OsZn3Cd8Te12 (No. 1) | r²SCAN | modulus of rigidity 15 GPa | Young modulus 40 GPa
NiTaO4 (I41md), (301) surface | r²SCAN (remark: may be polar) | E_surf 1.1 J m⁻²
spinel cadmium chromium selenide | r²SCAN+U | modulus of rigidity 28 GPa | Young modulus 74 GPa
NiSr2Ge3 (No. 69) | GGA-PBEsol | calculated E_g 0.0 eV
Cs2SeS (P31m) | r²SCAN | magnetic moment 0.0 μ_B/atom
Os2U (No. 194) | r²SCAN | bulk modulus 229 GPa
Hf2Al3 (Fdd2) | r²SCAN | crystal elongation from the Wulff construction 1.04 | flatness of the equilibrium crystal habit 1.027 | area fraction of the dominant facet family in the Wulff shape 23 % | weighted surface energy of the Wulff shape 1.95 J m⁻² | formation energy of a 5 nm nanoparticle -0.209 eV atom⁻¹ | sphericity of the equilibrium crystal shape 0.97
Fe2Y5Te2 (No. 63) | r²SCAN+rVV10 | modulus of rigidity 38 GPa | Young modulus 94 GPa
TiK2Si3O9 (No. 146) | r²SCAN | theoretical density 2.73 g cm⁻³ | energy above the lowest-energy combination of other phases 5 meV atom⁻¹ | E_coh 6.03 eV atom⁻¹
CaMg8Pd4 (I4/mmm) | r²SCAN | modulus of rigidity 29 GPa | Young modulus 77 GPa
Au3Sr2Ge5 (021) (No. 72) | r²SCAN | E_surf 0.7 J m⁻²
PtGeS (No. 29), gap: HSE06, wavelength: 589, thickness: 500 | r²SCAN with independent particles and HSE06's gap, at long wavelengths | static refractive index in the independent-particle approximation 3.84 | Δn(ω→0) in the IPA 0.029